We ran GGA-PBEsol on ordered PbZnS1.5Te0.5 (Amm2) (at 3 GPa) and found that its calculated band gap is 0.00 eV.
When H3Se2 (P1) (at 2 GPa) is calculated with HSE06+D3, the calculated band gap is 3.23 eV.
We ran HISS on Pd4Co4Si3Ge (I4mm) and found that its calculated band gap is 0.00 eV.
When FePt3 (I4/mmm) (+1.5% biaxial strain in the (001) plane, other dimensions held) is calculated with HSE, the calculated band gap is 0.00 eV.
When SrCu3O4 (Pm-3n) (on the lattice of CaCu3O4) is calculated with PBEsol+DMFT, the calculated band gap is 1.88 eV.
We ran DFT-LDA on VPt7 (Fm-3m) (at 2 GPa) and found that its calculated band gap is 0.00 eV.
When AgYIn2I6 (R3) (on the lattice of KYIn2I6) is calculated with r²SCANh, the calculated band gap is 3.27 eV.
When ordered In0.25Sc0.75N (R3m) is calculated with HSE, the calculated band gap is 2.80 eV.
When Hf2Cu2GaSiAs2 (P-4m2) is calculated with HISS, the calculated band gap is 0.00 eV.
When ilmenite CdSnO3 (R-3) (R-3 order with 25% unlike pairs) is calculated with r²SCAN, the calculated band gap is 1.80 eV. As measured, CdSnO3 (ilmenite, R-3) has a band gap of 3.07 eV.
When In3PAsSb (P3m1) is calculated with r²SCAN, the calculated band gap is 0.00 eV.
We ran HSE12+SOC on C4H12Br6O4Ta2 (P-1) (at 1.5 GPa) and found that its calculated band gap is 3.84 eV.
We ran rev-vdW-DF2 on Ba2AuAg3Ge4 (P-4m2) (at 1.5 GPa) and found that its calculated band gap is 0.00 eV.
We ran HSE on ordered Ge1.25Si1.75C (Pm) (remark: doubtful) and found that its calculated band gap is 0.32 eV.
We ran HSE on Ta3WTi2C6 (P-3m1) (+1% uniaxial strain along [11-20]) and found that its calculated band gap is 0.00 eV.
We ran OFR2 on DyFe3B2 (P6/mmm) and found that its calculated band gap is 0.00 eV.